DFT results

| formula | system | method | remark | magnitude of the electrostatic potential step across a lone H-MoSTe layer on this lattice [V] |
|---|---|---|---|---|
| a bilayer of H-MoSTe (S-Mo-Te from the bottom) sliding from AbA BaB to AbA CbC stacking | sites lettered from the bottom, anions in capitals | r²SCAN+rVV10 | not checked against measurements | 1.521 |